According to HSE06, a random solid solution of Bi2S1.5Se1.5 [Pnma] has an energy gap Eg from the VBM to the CB valley at k ≈ (0, 0.14, 0) of 1.86 eV, an energy gap Eg from the VBM to the CB valley at k ≈ (0, 0.26, 0) of 1.88 eV and an energy gap Eg from the VBM to the CB valley at k ≈ (0.31, 0.31, 0) of 1.88 eV.